First-principles data

When BaCaNi2Ru2Ge4 (space group C222) is calculated with vdW-DF3-opt1, the volume per atom is 18.3 Å³ per atom. We ran DFT-PBEsol on Ba4Se2STe (space group Pmmm) and found that its volume per atom is 35.9 Å³ per atom.